Calculated properties

[PBE] VZr11O24 (space group Pmm2, No. 25), (001) plane strained biaxially by +3%: lattice constant a = 7.480 Å, unit-cell parameter b = 11.07 Å, cell length c = 5.187 Å, mass per unit volume = 5.562 g/cm^3, average nearest-neighbour interatomic distance = 2.064 Å, shortest bond length from O to its first coordination sphere = 1.841 Å
[PBEsol] Ru2ZrN3 (space group I4/mmm, No. 139): magnetic moment = 0.20 μB per atom
[LDA] Al2YLaO6 (space group I-42m, No. 121), -3.6% uniaxial deformation along [100]: calculated E_g = 3.28 eV
[PBEsol] WSnO5 (space group Pmc2_1, No. 26), -1% uniaxial deformation along [001]: electron band mass = 1.29 m_e